Simulation summary

HgMgPbSnTe4 (space group P2/m); PBEsol; density of states within about 0.2 eV of the Fermi level: 0.248 states/eV per atom
Fe-Cu-Ga compound FeCu2Ga (space group P4/mmm), in the FeNi2Ga lattice; LDA; density of states within about 0.2 eV of the Fermi level: 0.383 states/eV per atom; mean Fermi velocity: 3.602 10⁵ m/s; spin polarisation near the Fermi level: -36.90 %; largest spin moment on one atom: 1.550 μB; orbital moment of the most magnetic element: 0.031 μB
S3Se3VW2 (space group Cm), biaxial ε∥ = -1.5%, (100) plane; rev-vdW-DF2; density of states within about 0.2 eV of the Fermi level: 0.416 states/eV per atom; energy relative to the unstrained cell: 3.961 meV/atom; mean in-plane stress, positive in tension: -2.159 GPa
Mn-Co compound MnCo (space group Pnma); r2SCAN; density of states within about 0.2 eV of the Fermi level: 0.974 states/eV per atom
Ag-Li compound Ag5Li3 (space group P4/mmm), at 6 GPa; optB88-vdW; density of states within about 0.2 eV of the Fermi level: 0.331 states/eV per atom
Ba-Pd-Ag compound Ba3Pd2Ag2 (space group Immm); PBEsol; density of states within about 0.2 eV of the Fermi level: 0.486 states/eV per atom
NiAs-type PtSn (space group P63/mmc), +1.5% biaxial strain in the (11-20) plane; BLYP; density of states within about 0.2 eV of the Fermi level: 0.406 states/eV per atom; mean Fermi velocity: 8.857 10⁵ m/s
Co-Pd-In compound CoPd4In5 (space group P4/mmm); MS-B86bl; density of states within about 0.2 eV of the Fermi level: 0.350 states/eV per atom; spin polarisation near the Fermi level: -13.08 %; largest spin moment on one atom: 1.229 μB